First-principles data

formula  system  theory  remark  result
clean (001)-oriented monoclinic HfO2 surface  surface Hf atom (bonded to 5 O, and to 3 F of the adsorbate; 1.1 Å below the adsorbate-free surface's top heavy atom) beside intact adsorbed WF6, coverage 0.95 per nm²  r²SCAN+rVV10  the surface is metastable, as it has a lower form; at best metastable, as a reacted form is lower; a bond of the surface opens  distance from Hf to its nearest bonded O neighbour 1.98 Å; Hf-O bond length (max) 2.33 Å; min. Hf-F bond length (F in adsorbate) 2.30 Å; longest surface–adsorbate Hf–F bond 2.37 Å
TMS-functionalized α-cristobalite SiO2(101) with 2.4 O-TMS and 2.4 OH per nm²  Hf atom (in a molecule with no bond to the surface; bonded to 4 O) of intact adsorbed Hf(OMe)4, coverage 0.61 per nm²  r²SCAN+rVV10  one of several forms of this termination  distance from Hf to its nearest bonded O neighbour 1.91 Å; Hf-O bond length (max) 1.97 Å; height h above the top non-H atom of the adsorbate-free slab 0.6 Å